Calculated properties

According to MACE-MPA-0+D3(BJ) (machine-learned potential), In3PAsSb (space group Imm2) has a formation energy per atom of -0.12 eV per atom.

According to SevenNet-0+D3(BJ) (machine-learned potential), spinel CdIn2O4 has a formation energy per atom of -1.55 eV per atom.

According to RPBE, zinc-blende GaP (space group F-43m) has a formation energy per atom of -0.41 eV per atom. In experiments on it, the formation enthalpy is -24.4 kcal/mol (sphalerite, 298 K, dissociation pressure).

At the SevenNet-l3i5+D3(BJ) (machine-learned potential) level, a 2D sheet of γ-GaSe (space group R3m) (1L nanosheet) shows a formation energy per atom of -0.50 eV per atom.

At the PET-OMat-S (machine-learned potential) level, TlGaTe2 (space group I4/mcm) shows a formation energy per atom of -0.38 eV per atom.

According to DFT-PBEsol, NbVC (space group P3m1) has a formation energy per atom of -0.49 eV per atom.

At the DFT-PBEsol level, GeSiCSn (space group P3m1) shows a formation energy per atom of 0.38 eV per atom.

According to r2SCAN+rVV10, a 2D sheet of Ge3SSeTe (space group P3m1) (1L nanosheet) (remark: doubtful: it includes the strain energy of another functional's geometry) has a formation energy per atom of -0.04 eV per atom.